DFT results

At the HSE06-D3(BJ)//r2SCAN+rVV10 level, the etch step (*O)3Si(OH) + HCl(g) → (*O)3SiCl + H2O(g) (HCl replacing OH) on trimethylsilylated amorphous SiO2 (2.1 OSi(CH3)3 nm⁻², 2.1 OH nm⁻²) (at the Si that starts bonded to O at 1.60, O at 1.61, O at 1.62 and O at 1.65 Å, whose 1.62 Å bond breaks, 1.45 nm² cell) (remark: one patch of a glass that a learned potential made; one site of one small amorphous model) shows a calculated initial thin-slab band gap including surface states of 6.50 eV, a slab valence band maximum (VBM) including surface states, relative to vacuum, before reaction of -7.68 eV, a slab LUMO energy vs. vacuum before the reaction step of -1.18 eV, a calculated thin-slab band gap including surface states after the reaction step and removal of any gaseous product of 6.55 eV, a slab HOMO energy vs. vacuum after reaction, with any gas-phase product removed of -7.65 eV and a lowest unoccupied energy level of the slab relative to vacuum after the reaction step and removal of any gaseous product of -1.10 eV.